Computed values

crystal, method, remark, adatom binding energy relative to the free atom (negative = bound) [eV]
isolated Mo atom on Cu(111) precovered with 1/4 monolayer of Cl, DFT-PBEsol, "the same calculation in r2SCAN+rVV10 missed its lab check on metal adatoms; the adatom is metastable, as it's lower once it enters or rearranges the surface; functionals disagree on its spin; the added element's arrangement is assumed", -4.658